HSE06 run on CuTi3 [No. 223], neutral copper vacancy defect, Ti-rich environment, 32 atoms per supercell (remark: doubtful: it includes the strain energy of another functional's geometry) finished: defect formation energy = 2.79 eV
r2SCAN run on CrI6TlV (11-20) surface [No. 149], 3.5 Å thick (remark: doubtful: a label or description may not fit the structure that was computed) finished: calculated energy band gap = 1.27 eV